Calculated properties

Formula  Space group  System  Functional  Remark  Result
Ni4Pt3  R3m, no. 160  iron incorporated on the nickel sublattice (site 3 of 4), Fe doping level: 6.25%  r²SCAN  -  DOS within ~0.4 eV of EF 0.865 states/eV per atom; spin polarization near the Fermi level -58.21 %; total spin moment ms of the cell 18.27 μB; highest spin moment of any atom 3.197 μB
rocksalt zirconium nitride  Fm-3m, no. 225  platinum incorporated on the zirconium sublattice, 1/27 substitution  v2-sregTM  -  DOS within ~0.4 eV of EF 0.293 states/eV per atom
Al7Cu2Ag5  P-6m2, no. 187  mercury incorporated on the aluminum sublattice (site 4 of 4), Hg doping level: 3.57%  HSE  doubtful: differences from other cells or methods may come from unequal k-meshes, smearings or other settings  DOS within ~0.4 eV of EF 0.196 states/eV per atom
TiRh2Pd  P4/mmm  -  HSE  -  DOS within ~0.4 eV of EF 0.588 states/eV per atom